Crystal, Symmetry, System, Theory, Result
ilmenite-type manganese metastannate, "R-3, no. 148", "ε_biax = -2.25% in the (0001) plane, all other strains zero", GGA-PBE, "largest spin moment on one atom 4.409 μB; energy relative to the unstrained cell 16.31 meV/atom; mean in-plane stress, positive in tension -9.343 GPa"
C15 YIr2, "Fd-3m, no. 227", "ε_biax = -1.5% in the (001) plane, all other strains zero", vdW-DF, density of states within about 0.2 eV of the Fermi level 0.540 states/eV per atom